First-principles data

compound  space group  theory  result
S  P3221, No. 154  r2SCAN+D3(BJ)  hole effective mass (harmonic mean over directions) 1.452 m₀
Cr3Mg4Al4  Cm, No. 8  PBEsol  formation energy from the elements 0.2 eV atom⁻¹